Calculated properties

At the DFT-PBEsol level, a neutral Au vacancy (8-fold site) in Ca4RhAu3 (R-3m) (32-atom cell, from the pure elements) (remark: doubtful) shows a ΔE$_f$ of 1.12 eV.
At the r2SCAN+D3(BJ) level, a neutral La-site vacancy (VLa) in La$_2$SeF$_2$Cl$_2$ (R$\bar{3}$m, #166) (28-atom supercell) (remark: doubtful: the cell, or its vacuum, may be too small for this result) shows an average outward breathing displacement of the defect's nearest neighbours of 0.494 Å and a largest host-atom relaxation distance of 0.992 Å.
According to DFT-PBEsol, Zr substituting for La (ZrLa) (next to 12 La) in La$_5$Au (P4/mmm, #123) (1-in-20 replacement) has a density of states within about 0.4 eV of the Fermi energy of 1.292 states/eV per atom.
According to DFT (r2SCAN), GeSi$_5$ (P$\bar{6}$m2, #187) has a calculated maximum gap around the Fermi energy of 0.576 eV and a calculated energy of the lowest unoccupied state relative to the highest occupied state of 0.576 eV.